Calculated properties

* monoclinic AlGaS2Se (Cm, monoclinic), (100) plane strained biaxially by +1%: r²SCAN d_max from Ga to its first coordination shell 2.435 Å, ε_⊥ (normal to the (100) plane) -0.290 %
* trigonal SnPb5S5Te (P3m1, trigonal): rVV10 formation energy from the elements -0.56 eV/atom
* orthorhombic ZnMgSe2 (Pna2_1, orthorhombic): PET-OMat-S+D3(BJ) (machine-learned potential) θ_D from elastic constants 249.7 K
* trigonal Cu2Be2Ca3As4 (P-3m1, trigonal): SCAN density of electronic states g(E) within roughly 0.4 eV on either side of the Fermi level 0.122 states/eV per atom
* tetragonal Al5In2Sb7 (I-4m2, tetragonal): HISS+SOC calculated VBM–CBM gap 1.54 eV
* tetragonal Cu2CaSi2N (I4/mmm, tetragonal): PBEsol volume 14.5 A^3/atom
* tetragonal Mo2W4NbTa (P-4m2, tetragonal): r2SCAN+D3(BJ) volume 16.0 A^3/atom
* cubic Ru3Ti (Pm-3m, cubic): r²SCAN (remark: without LO-TO splitting) highest phonon wavenumber at q = 0 (without LO–TO splitting) 232 cm⁻¹
* rhombohedral CdMgO2 (R-3m, rhombohedral), (0001) plane strained biaxially by -1%: r²SCAN ΔE vs. the undeformed cell 2.231 meV/atom, average in-plane stress (tensile positive) -3.023 GPa
* hexagonal PdIn (P6_3/mmc, hexagonal): HSE03 calculated VBM–CBM gap 0.00 eV [observed: PdIn (B2, Pm-3m): band gap 0 eV (a metal, no gap)]
* hexagonal Cd2Nb (P6/mmm, hexagonal): PBEsol volume 18.9 A^3/atom
* monoclinic In2ZnCu2Se3S2 (Cm, monoclinic): SevenNet-0 (machine-learned potential) bulk modulus K 53 GPa